Al$_{3}$N$_{4}$Ta (10-10) surface [P3m1] by r2SCAN -> γ$_{surf}$ 2.18 J/m²
K$_{4}$MnNb$_{2}$Te$_{8}$ [P-1] by r²SCAN+rVV10 -> density 4.15 g/cm3, E$_{hull}$ (compound itself excluded from the hull) 82 meV per atom, cohesion energy 3.49 eV/atom